Computed values

Rh5Ti [Cmmm] (+2% [001] uniaxial strain, lateral dimensions fixed) was studied in PBEsol (remark: without LO-TO splitting), where its highest-frequency Γ mode without LO–TO splitting equals 252 cm^-1. VCs2I3F [Immm] (uniaxially strained by +2% along [010]) was studied in PBEsol+DMFT, where its calculated electronic band gap equals 3.1 eV.